Relaxed structures from a DFT study of interstitial O near the interface of amorphous HfO2 on amorphous InGaZnO4

They can include metastable forms and reference structures, such as a clean host or a free molecule. Learned potentials proposed many of the starting structures, and made any amorphous part.

A periodic cell (Ga20Hf40In20O161Zn20), relaxed in HSE06:
261
Lattice="11 0 0 0 11 0 0 0 26.3517" pbc="T T T"
O 7.894 1.068 0.06
O 6.05 8.409 0.111
In 1.713 9.318 0.241
O 4.356 5.722 0.429
O 5.19 0.085 0.484
Ga 0.854 4.323 0.719
O 3.425 8.278 0.665
In 9.569 2.11 0.911
O 10.387 5.6 0.877
Zn 5.227 2.023 1.006
O 0.19 7.965 1.127
O 7.665 9.782 1.515
Zn 6.967 7.464 1.575
O 7.184 5.4 1.679
In 4.846 9.553 1.811
In 1.886 1.027 1.911
In 9.7 9.518 1.87
O 0.742 10.286 1.863
O 0.756 2.826 1.989
O 1.838 5.356 1.982
Zn 7.264 0.585 2.07
O 3.642 2.142 2.208
Ga 9 5.497 2.215
In 3.628 6.6 2.188
O 8.767 7.431 2.317
O 6.598 2.401 2.389
Ga 0.646 6.757 2.464
O 9.239 3.659 2.631
O 9.247 0.878 2.679
O 5.349 7.732 2.771
O 3.211 10.432 2.815
Zn 2.954 3.776 2.898
Zn 6.197 4.203 2.916
O 1.982 7.813 3.12
O 5.859 10.822 3.414
O 4.507 4.889 3.47
O 10.462 5.915 3.629
Ga 1.647 9.608 3.57
Zn 4.244 0.917 3.703
Zn 8.161 2.438 3.836
In 0.104 3.837 3.794
O 10.28 9.277 3.927
O 1.224 0.586 4.103
O 7.658 5.96 4.543
In 9.101 7.58 4.518
In 10.194 0.35 4.596
O 1.996 4.002 4.584
In 5.793 7.143 4.726
Ga 6.833 10.351 4.872
O 6.797 3.252 5.041
O 3.69 6.829 4.962
O 7.265 8.616 4.995
O 10.218 2.617 5.193
O 8.177 0.634 5.251
O 3.757 1.673 5.401
O 2.078 9.425 5.428
In 3.631 4.828 5.55
Ga 7.264 4.791 5.913
Zn 5.454 2.135 6.047
In 2.027 0.598 6.088
Ga 3.01 8.015 6.137
O 5.635 5.588 6.308
O 5.986 0.06 6.367
O 9.912 7.482 6.456
O 10.961 10.71 6.494
O 4.742 8.467 6.756
Zn 0.388 8.764 6.758
Ga 10.641 3.024 6.944
Ga 7.759 0.971 7.091
O 0.079 4.742 7.4
O 8.336 4.867 7.411
O 1.813 7.401 7.364
Ga 4.868 10.131 7.503
O 1.012 1.895 7.599
O 3.299 4.458 7.567
Ga 9.769 6.066 7.575
O 6.488 2.248 7.699
Zn 5.552 6.945 7.724
O 3.134 10.716 7.72
O 9.203 2.141 7.767
Zn 1.745 5.583 8.079
O 8.437 10.582 8.098
In 10.397 0.355 8.42
O 7.184 7.254 8.685
O 0.619 9.527 8.844
In 7.819 3.454 8.986
O 5.702 10.402 9.103
Zn 2.03 2.235 9.17
Ga 4.222 4.509 9.241
Zn 5.542 1.429 9.345
O 4.506 6.41 9.254
O 10.27 6.664 9.305
In 7.565 9.157 9.263
Ga 2.381 10.009 9.28
O 3.95 2.655 9.606
O 6.084 4.432 9.985
O 3.622 8.876 10.011
O 2.37 5.396 10.066
Ga 10.909 8.316 10.062
O 2.221 0.471 10.328
O 7.197 1.92 10.286
O 10.165 0.864 10.377
O 9.178 3.929 10.508
In 6.33 6.522 10.543
Ga 3.142 7.104 10.529
O 9.275 8.984 10.58
Ga 9.646 5.676 10.749
O 1.354 2.777 10.93
O 1.39 7.888 11.078
O 6.506 8.686 11.061
Ga 4.949 9.698 11.093
O 5.121 0.601 11.212
In 8.414 0.679 11.361
Zn 0.69 0.58 11.594
In 3.336 1.937 11.625
Ga 1.662 4.447 11.599
O 8.181 6.379 11.586
Zn 6.52 3.074 11.849
O 0.003 5.262 11.915
O 4.529 6.744 11.852
O 3.41 4.001 12.175
O 5.32 1.422 12.418
In 9.857 3.259 12.461
In 8.576 8.414 12.517
O 0.24 9.919 12.556
O 4.307 9.468 12.804
O 8.007 2.17 12.888
Ga 4.432 5.267 12.91
Ga 1.02 8.309 12.965
O 8.047 10.478 12.952
O 10.735 1.544 13.161
O 6.129 4.507 13.159
O 2.518 0.987 13.268
O 10.362 7.478 13.372
O 1.992 6.698 13.462
O 1.082 3.885 13.604
Zn 5.55 8.301 13.575
Zn 7.729 5.749 13.673
O 7.229 7.595 13.806
Zn 10.204 10.713 13.921
O 9.368 4.612 13.983
Hf 0.207 5.721 14.136
Zn 3.248 10.346 14.13
Hf 1.353 2.094 14.477
Hf 7.335 0.985 14.572
O 4.247 5.559 14.736
O 1.84 8.869 14.727
O 5.609 2.285 15.116
Hf 2.966 7.161 15.279
O 8.869 10.889 15.337
Hf 5.645 4.26 15.417
O 4.697 8.238 15.359
O 0.582 0.299 15.497
O 8.353 2.354 15.7
O 7.328 5.196 15.665
O 6.03 10.839 15.721
O 2.809 2.602 15.846
O 1.629 5.679 15.826
O 0.01 2.766 15.934
O 10.18 5.997 15.918
O 3.277 10.769 16.038
Hf 9.156 4.255 16.185
Hf 9.905 1.133 16.542
Hf 4.489 1.262 16.534
Hf 1.287 9.75 16.707
Hf 5.839 9.053 16.811
O 7.499 8.031 16.942
O 2.38 7.872 17.141
O 10.787 8.256 17.127
O 5.371 4.315 17.356
Hf 0.57 6.404 17.438
Hf 1.733 3.342 17.49
O 10.865 4.331 17.651
O 10.44 10.6 17.792
O 5.084 7.427 17.934
O 5.825 1.479 18.048
O 8.291 4.613 17.957
Hf 9.027 8.745 18.138
Hf 6.731 6.109 18.165
O 9.303 1.963 18.288
O 3.451 2.287 18.26
O 2.223 10.274 18.352
O 2.081 5.142 18.55
O 5.065 9.944 18.522
O 7.919 10.384 18.541
O 1.013 1.996 18.697
Hf 3.519 8.509 19.02
Hf 5.199 3.219 19.156
O 8.116 7.183 19.214
Hf 9.808 3.749 19.292
O 10.573 6.14 19.319
Hf 9.667 0.395 19.634
Hf 6.296 0.261 19.746
Hf 2.54 0.844 19.691
O 5.826 5.297 19.715
O 1.652 7.773 19.697
O 9.972 9.006 19.959
O 6.816 2.504 20.18
O 4.537 1.275 20.377
Hf 1.358 5.765 20.367
O 8.622 4.754 20.532
O 0.514 0.172 20.617
O 2.978 9.925 20.617
O 9.698 2.177 20.737
O 0.391 4.039 20.73
O 4.244 7.602 20.665
O 4.157 3.829 20.796
O 8.096 0.158 20.907
Hf 9.241 6.654 20.915
Hf 0.782 9.125 21.039
O 2.259 2 21.395
O 5.978 9.921 21.443
Hf 4.656 5.722 21.593
Hf 7.506 3.553 21.745
O 0.142 7.026 21.744
Hf 0.365 2.233 21.866
O 7.915 7.818 21.869
O 2.529 5.925 21.977
Hf 4.112 2.33 22.322
O 6.493 5.215 22.29
Hf 4.175 9.222 22.251
Hf 7.892 9.77 22.382
O 2.068 8.682 22.602
O 10.066 9.55 22.571
O 4.028 0.224 22.848
O 6.15 2.428 22.894
O 8.93 5.615 22.855
O 5.077 7.388 23.09
O 8.715 2.877 23.226
O 4.133 4.282 23.212
Hf 1.524 6.955 23.439
O 0.59 0.813 23.454
O 0.391 3.382 23.527
Hf 7.236 6.726 23.565
O 8.503 0.111 24.011
O 7.239 8.77 24.108
O 3.245 2.109 24.303
Hf 9.681 4.408 24.329
Hf 10.391 10.407 24.369
O 3.961 9.267 24.503
O 6.114 0.316 24.589
Hf 7.325 1.983 24.562
O 0.084 6.015 24.581
O 2.945 6.343 24.694
Hf 4.12 0.237 24.872
O 5.88 5.853 24.892
O 0.613 8.627 24.895
Hf 1.188 2.056 24.997
Hf 3.974 4.355 25.174
O 8.488 6.372 25.248
Hf 4.568 7.424 25.313
O 8.2 3.624 25.545
O 5.533 3.087 25.758
Hf 7.276 10.023 25.784
O 10.8 0.786 25.924
O 10.71 3.321 25.936
Hf 10.155 7.268 25.852
O 9.3 9.24 25.885
O 2.23 3.691 25.997
O 2.378 0.37 26.125
Zn 6.81 4.794 26.238

A periodic cell (Ga20Hf40In20O161Zn20), relaxed in HSE06:
261
Lattice="11 0 0 0 11 0 0 0 26.3517" pbc="T T T"
O 7.915 1.049 0.06
O 6.074 8.39 0.105
In 1.735 9.299 0.246
O 4.39 5.704 0.423
O 5.21 0.07 0.483
Ga 0.878 4.313 0.715
O 3.451 8.261 0.662
In 9.584 2.103 0.904
O 10.399 5.58 0.866
Zn 5.242 2.011 1.005
O 0.21 7.947 1.131
O 7.676 9.769 1.514
Zn 6.985 7.447 1.572
O 7.203 5.386 1.681
In 4.868 9.543 1.812
In 1.901 1.02 1.903
In 9.715 9.51 1.865
O 0.761 10.273 1.86
O 0.78 2.824 1.992
O 1.858 5.353 1.977
Zn 7.28 0.573 2.068
O 3.656 2.138 2.204
Ga 9.021 5.485 2.21
In 3.651 6.588 2.175
O 8.785 7.42 2.31
O 6.609 2.391 2.391
Ga 0.672 6.753 2.475
O 9.256 3.647 2.632
O 9.264 0.864 2.667
O 5.369 7.723 2.766
O 3.229 10.427 2.807
Zn 2.973 3.767 2.91
Zn 6.209 4.197 2.926
O 2.006 7.811 3.126
O 5.872 10.815 3.419
O 4.518 4.895 3.475
O 10.478 5.907 3.626
Ga 1.669 9.607 3.569
Zn 4.259 0.912 3.697
Zn 8.166 2.435 3.833
In 0.122 3.832 3.792
O 10.289 9.276 3.923
O 1.237 0.586 4.093
O 7.67 5.97 4.544
In 9.11 7.584 4.512
In 10.2 0.353 4.581
O 2.012 4.015 4.591
In 5.813 7.151 4.725
Ga 6.838 10.361 4.888
O 6.8 3.274 5.027
O 3.72 6.855 4.976
O 7.277 8.627 5.003
O 8.176 0.658 5.243
O 10.245 2.61 5.19
O 3.764 1.679 5.387
O 2.098 9.442 5.429
In 3.639 4.854 5.56
Ga 7.269 4.804 5.914
Zn 5.449 2.162 6.04
In 2.034 0.614 6.081
Ga 3.032 8.038 6.148
O 5.646 5.605 6.319
O 5.989 0.079 6.383
O 9.925 7.488 6.447
O 10.964 10.71 6.471
Zn 0.404 8.766 6.741
O 4.743 8.503 6.798
Ga 10.663 3.024 6.941
Ga 7.746 1.008 7.086
O 1.817 7.403 7.345
O 0.092 4.745 7.389
O 8.342 4.895 7.411
Ga 4.862 10.173 7.533
O 1.031 1.898 7.601
O 3.314 4.481 7.581
Ga 9.79 6.075 7.567
O 9.204 2.162 7.75
O 6.479 2.296 7.686
Zn 5.549 6.964 7.735
O 3.129 10.762 7.735
Zn 1.75 5.598 8.077
O 8.41 10.604 8.079
In 10.389 0.342 8.377
O 7.174 7.286 8.693
O 0.64 9.533 8.822
In 7.841 3.485 8.966
Zn 2.029 2.226 9.2
O 5.664 10.482 9.151
Ga 4.207 4.541 9.27
O 4.519 6.43 9.286
O 10.301 6.657 9.295
In 7.559 9.189 9.269
Ga 2.378 10.04 9.293
Zn 5.522 1.499 9.369
O 3.943 2.7 9.666
O 6.089 4.453 10.045
Ga 10.927 8.32 10.037
O 3.626 8.897 9.996
O 2.372 5.447 10.067
O 7.203 1.958 10.246
O 10.207 0.865 10.312
O 2.251 0.484 10.378
O 9.147 3.966 10.534
O 9.289 8.98 10.522
In 6.315 6.57 10.562
Ga 3.142 7.148 10.573
Ga 9.629 5.712 10.752
O 1.367 2.82 10.934
O 6.471 8.73 11.048
O 1.387 7.939 11.1
Ga 4.936 9.783 11.065
O 5.152 0.692 11.299
In 8.468 0.777 11.322
Zn 0.677 0.565 11.597
Ga 1.637 4.503 11.566
O 8.169 6.44 11.569
In 3.302 1.99 11.718
Zn 6.552 3.231 11.759
O 10.995 5.308 11.92
O 4.518 6.767 11.907
O 3.337 4.059 12.254
O 5.325 1.481 12.528
In 9.804 3.355 12.538
In 8.578 8.446 12.466
O 0.168 9.957 12.605
O 7.952 2.238 12.831
O 4.24 9.556 12.763
O 8.098 10.492 12.841
O 10.628 1.548 13.036
Ga 4.41 5.289 12.996
Ga 0.976 8.359 12.994
O 6.132 4.554 13.207
O 2.39 1.081 13.338
O 10.327 7.512 13.388
O 1.972 6.715 13.458
Zn 5.478 8.349 13.5
O 0.883 3.88 13.69
Zn 7.641 5.892 13.756
O 7.186 7.72 13.776
Zn 9.926 10.83 13.818
O 9.239 4.769 13.969
Zn 3.154 10.398 14.1
Hf 0.17 5.774 14.16
Hf 6.936 1.246 14.445
Hf 1.099 2.078 14.541
O 1.813 8.882 14.725
O 4.28 5.549 14.816
O 5.116 2.277 15.053
O 8.515 0.262 15.257
Hf 2.974 7.161 15.262
O 4.673 8.291 15.307
O 0.372 0.268 15.506
O 7.522 2.887 15.48
Hf 5.765 4.189 15.453
O 10.32 2.655 15.636
O 5.857 10.913 15.71
O 1.603 5.742 15.798
O 7.228 5.497 15.877
O 2.406 2.564 16.009
O 10.147 5.983 15.959
O 3.113 10.788 16.025
Hf 9.039 4.285 16.123
Hf 9.729 0.997 16.582
Hf 4.382 1.21 16.594
Hf 1.286 9.758 16.705
Hf 5.828 9.076 16.754
O 7.543 8.183 16.888
O 2.394 7.89 17.137
O 10.789 8.238 17.133
O 5.321 4.24 17.356
Hf 0.582 6.39 17.427
O 10.966 4.195 17.545
Hf 1.844 3.362 17.747
O 10.466 10.57 17.833
O 5.119 7.434 17.878
O 5.838 1.459 18.045
O 8.33 4.557 17.971
Hf 6.734 6.085 18.056
Hf 9.045 8.734 18.148
O 9.264 1.954 18.277
O 3.48 2.222 18.345
O 2.231 10.272 18.366
O 5.062 9.95 18.485
O 7.994 10.438 18.545
O 2.148 5.231 18.584
O 1.007 1.988 18.859
Hf 3.526 8.496 19
O 8.122 7.143 19.136
Hf 5.267 3.2 19.169
Hf 9.859 3.751 19.239
O 10.586 6.045 19.272
Hf 6.317 0.256 19.744
Hf 9.678 0.42 19.663
O 5.857 5.254 19.656
O 1.643 7.781 19.699
Hf 2.562 0.785 19.76
O 9.956 8.884 20
O 6.865 2.468 20.191
O 4.581 1.238 20.415
Hf 1.375 5.792 20.395
O 8.672 4.739 20.51
O 4.258 7.564 20.631
O 3.017 9.892 20.623
O 0.509 0.123 20.652
O 9.709 2.204 20.732
O 0.459 4.03 20.71
O 4.177 3.8 20.786
O 8.126 0.143 20.931
Hf 9.244 6.652 20.862
Hf 0.764 9.09 21.067
O 2.292 1.959 21.446
O 6.005 9.884 21.429
Hf 4.69 5.692 21.557
Hf 7.585 3.534 21.739
O 0.146 6.988 21.738
Hf 0.393 2.25 21.861
O 7.922 7.784 21.851
O 2.559 5.911 21.99
Hf 4.205 9.191 22.247
Hf 4.159 2.311 22.331
O 6.522 5.187 22.255
Hf 7.912 9.734 22.384
O 2.082 8.656 22.602
O 10.083 9.509 22.588
O 8.94 5.569 22.841
O 4.059 0.193 22.852
O 6.2 2.42 22.892
O 5.101 7.358 23.071
O 8.766 2.844 23.238
O 4.167 4.263 23.204
O 0.593 0.81 23.453
O 0.43 3.385 23.522
Hf 7.257 6.689 23.547
Hf 1.553 6.932 23.452
O 8.523 0.082 24.015
O 7.261 8.738 24.104
O 3.283 2.091 24.31
Hf 9.702 4.4 24.335
Hf 10.413 10.396 24.376
O 3.989 9.238 24.497
O 6.138 0.298 24.588
Hf 7.356 1.962 24.559
O 0.107 6.002 24.583
O 2.97 6.324 24.7
Hf 4.143 0.21 24.872
O 5.907 5.826 24.88
O 0.635 8.612 24.901
Hf 1.213 2.041 24.991
Hf 4 4.332 25.165
O 8.517 6.348 25.232
Hf 4.601 7.402 25.307
O 8.223 3.606 25.549
O 5.558 3.073 25.76
Hf 7.298 10.004 25.781
O 10.825 0.772 25.928
O 10.737 3.302 25.931
Hf 10.174 7.253 25.854
O 9.321 9.225 25.892
O 2.253 3.678 25.992
O 2.399 0.35 26.119
Zn 6.825 4.769 26.242

A periodic cell (Ga20Hf40In20O161Zn20, charge -1, net moment 1 μB), relaxed in HSE06:
261
Lattice="11 0 0 0 11 0 0 0 26.3517" pbc="T T T"
O 7.956 1.093 0.042
O 6.104 8.401 0.092
In 1.758 9.293 0.262
O 4.372 5.727 0.445
O 5.251 0.061 0.464
Ga 0.828 4.308 0.703
O 3.483 8.28 0.672
O 10.371 5.564 0.846
Zn 5.303 1.996 1.039
In 9.651 2.05 0.972
O 0.23 7.939 1.122
Zn 7.008 7.426 1.548
O 7.689 9.791 1.502
O 7.212 5.363 1.672
In 4.912 9.553 1.824
In 1.919 1.008 1.935
O 0.745 2.789 1.948
O 1.857 5.351 1.922
In 9.731 9.53 1.894
O 0.789 10.257 1.859
Zn 7.347 0.582 2.12
O 3.68 2.116 2.181
Ga 9.017 5.458 2.22
In 3.663 6.61 2.228
O 8.812 7.417 2.261
O 6.661 2.366 2.427
Ga 0.68 6.735 2.457
O 9.346 0.748 2.648
O 9.254 3.607 2.638
O 5.418 7.723 2.736
Zn 2.987 3.772 2.791
O 3.26 10.427 2.794
Zn 6.281 4.17 2.989
O 2.01 7.801 3.09
O 4.542 4.861 3.408
O 5.894 10.801 3.4
O 10.487 5.879 3.593
Ga 1.698 9.599 3.559
Zn 4.293 0.917 3.713
In 0.124 3.796 3.799
O 10.346 9.229 3.93
Zn 8.228 2.436 3.978
O 1.26 0.595 4.077
O 2.032 3.988 4.463
O 7.699 5.909 4.463
In 9.147 7.536 4.489
In 10.251 0.295 4.635
In 5.859 7.17 4.705
O 3.753 6.874 4.83
O 7.342 8.606 4.934
Ga 6.866 10.33 4.861
O 10.155 2.569 5.136
O 6.763 3.267 5.058
O 8.212 0.618 5.206
O 3.824 1.668 5.399
In 3.657 4.866 5.412
O 2.165 9.446 5.372
Ga 7.282 4.808 5.907
In 2.082 0.602 6.08
Ga 3.07 8.016 6.069
Zn 5.492 2.082 6.157
O 6.03 0.008 6.347
O 5.706 5.7 6.28
O 9.917 7.406 6.416
O 0.044 10.689 6.512
O 4.795 8.477 6.701
Zn 0.38 8.712 6.707
Ga 10.657 2.932 6.912
Ga 7.879 0.847 7.101
O 0.135 4.683 7.136
O 1.84 7.364 7.222
O 3.295 4.651 7.369
O 8.35 4.808 7.372
O 1.123 1.952 7.451
Ga 9.813 5.929 7.467
Ga 4.919 10.122 7.517
O 6.606 2.067 7.744
Zn 5.645 7.028 7.722
O 3.171 10.659 7.693
O 9.305 1.985 7.77
O 8.583 10.371 7.922
Zn 1.703 5.572 7.982
In 10.506 0.221 8.555
O 0.599 9.261 8.703
O 7.104 7.468 8.896
In 7.748 3.279 9.033
Ga 4.232 4.553 8.991
Zn 2.196 2.175 9.059
O 3.983 2.74 9.127
O 5.739 10.459 9.107
O 10.419 6.416 9.191
O 4.52 6.484 9.186
Ga 2.312 9.931 9.179
In 7.679 9.348 9.406
Zn 5.373 1.474 9.478
O 6.102 4.498 9.466
O 1.482 0.423 9.815
O 9.517 3.822 9.923
Ga 0.014 8.029 9.916
O 2.473 5.366 9.995
O 3.631 8.967 10.032
O 9.532 0.641 10.367
In 6.391 6.284 10.437
Ga 3.266 7.108 10.45
O 9.4 8.598 10.527
O 6.914 2.01 10.613
O 1.318 2.826 10.732
Ga 9.786 5.451 10.665
O 1.497 7.771 10.972
Ga 4.921 10.011 11.038
O 4.223 0.745 11.065
In 10.344 2.348 11.159
O 6.811 9.64 11.313
Ga 1.824 4.392 11.524
O 8.185 5.911 11.488
Zn 1.996 0.838 11.661
In 7.848 0.539 11.807
O 4.788 6.713 11.82
O 0.153 5.266 11.868
O 3.6 3.994 12.072
O 8.55 2.615 12.364
In 4.735 2.231 12.478
In 8.792 8.347 12.464
O 4.411 9.458 12.749
O 1.485 10.063 12.669
Ga 1.377 8.237 12.849
O 0.201 1.492 12.854
Zn 7.869 4.418 12.859
Ga 4.447 5.314 12.985
O 8.993 10.308 13.042
O 6.29 1.037 13.257
O 5.965 4.155 13.315
O 10.631 7.577 13.265
O 2.915 1.465 13.389
O 2.311 6.674 13.372
Zn 10.777 10.68 13.435
Zn 5.674 8.343 13.525
O 1.315 4.021 13.66
O 7.39 7.618 13.715
Zn 3.177 10.446 13.818
Hf 0.204 5.72 14.002
O 9.342 4.841 14.051
Hf 1.254 2.234 14.396
O 4.297 5.499 14.824
O 1.718 8.608 14.891
Hf 6.712 1.195 15.152
Hf 3.042 7.138 15.32
Zn 8.286 7.078 15.313
O 4.836 8.174 15.344
O 0.398 0.153 15.372
O 4.972 2.326 15.527
O 10.427 2.675 15.512
O 7.524 3.052 15.498
Hf 5.77 4.243 15.551
O 8.357 0.26 15.651
O 3.043 10.676 15.703
O 1.543 5.792 15.773
O 10.019 6.183 15.949
Hf 9.136 4.258 16.075
O 7.172 5.627 16.055
O 5.592 10.813 16.061
O 2.309 2.36 16.176
Hf 9.885 0.984 16.487
Hf 1.406 9.771 16.594
O 7.757 8.416 16.67
Hf 3.994 1.044 16.836
Hf 5.871 8.971 16.86
O 2.541 7.94 17.241
O 10.855 8.304 17.189
O 10.933 4.281 17.438
Hf 0.571 6.451 17.417
O 5.396 4.293 17.513
Hf 1.78 3.408 17.782
O 10.502 10.62 17.886
O 8.377 4.525 17.954
O 5.26 7.342 17.963
O 5.673 1.393 18.142
O 2.479 10.779 18.083
O 9.319 2.004 18.17
Hf 6.748 5.897 18.24
Hf 9.121 8.816 18.189
O 3.385 2.355 18.503
O 2.119 5.276 18.583
O 5.117 9.815 18.634
O 7.99 10.438 18.652
O 0.882 2.182 18.988
O 8.134 7.194 19.054
Hf 3.608 8.429 19.088
Hf 5.207 3.155 19.248
Hf 9.88 3.812 19.214
O 10.593 6.049 19.253
Hf 9.642 0.55 19.617
O 1.643 7.827 19.709
Hf 6.296 0.238 19.811
Hf 2.498 0.853 19.854
O 5.872 5.169 19.85
O 9.969 8.774 20.044
O 6.848 2.43 20.204
Hf 1.381 5.841 20.422
O 4.523 1.239 20.495
O 8.626 4.798 20.457
O 2.959 9.905 20.547
O 0.479 0.133 20.592
O 9.646 2.303 20.701
O 4.266 7.508 20.682
O 0.403 4.135 20.798
Hf 9.257 6.705 20.845
O 4.129 3.788 20.871
O 8.15 0.179 20.976
Hf 0.744 9.113 21.096
O 2.227 2.015 21.541
O 5.996 9.898 21.477
Hf 7.613 3.542 21.713
Hf 4.69 5.642 21.675
O 0.158 7.013 21.749
O 7.904 7.795 21.835
Hf 0.32 2.353 21.908
O 2.551 5.921 22.028
O 6.54 5.163 22.348
Hf 4.191 9.2 22.303
Hf 4.144 2.314 22.391
Hf 7.932 9.743 22.39
O 2.101 8.679 22.6
O 10.107 9.508 22.594
O 8.972 5.597 22.809
O 4.025 0.186 22.876
O 6.224 2.436 22.887
O 5.104 7.382 23.101
O 8.854 2.835 23.171
O 4.17 4.27 23.274
O 0.546 0.855 23.448
Hf 1.551 6.957 23.486
O 0.467 3.445 23.559
Hf 7.274 6.702 23.566
O 8.55 0.099 24.007
O 7.292 8.761 24.105
O 3.282 2.082 24.345
Hf 9.697 4.441 24.325
Hf 10.427 10.399 24.394
Hf 7.426 1.949 24.512
O 4.003 9.249 24.504
O 6.154 0.325 24.575
O 0.113 6.024 24.601
O 2.965 6.352 24.721
Hf 4.158 0.221 24.91
O 5.919 5.871 24.916
O 0.653 8.621 24.9
Hf 1.21 2.037 25.004
Hf 3.977 4.353 25.238
O 8.535 6.365 25.209
Hf 4.612 7.413 25.343
O 8.148 3.668 25.404
O 5.51 3.109 25.825
Hf 7.305 10.031 25.793
O 10.862 0.741 25.939
O 10.681 3.277 25.918
Hf 10.171 7.274 25.872
O 9.332 9.242 25.888
O 2.218 3.681 25.998
O 2.416 0.342 26.124
Zn 6.785 4.739 26.258
